compound & theory & remark & formation energy per atom [eV per atom] \\
\hline
amorphous Ta0.45Si0.35La0.2O1.293N0.554 & r²SCAN & a learned potential made the glass & -2.479 \\
amorphous 36.5La2O3-54SiO2-9.5Al2O3 (mol%) & r²SCAN & a learned potential made the glass & -3.386 \\
amorphous 50MgO-43SiO2-7TiO2 (mol%) & r²SCAN & a learned potential made the glass & -2.945 \\
amorphous 65La2O3-35Al2O3 (mol%) & r²SCAN & a learned potential made the glass & -3.477 \\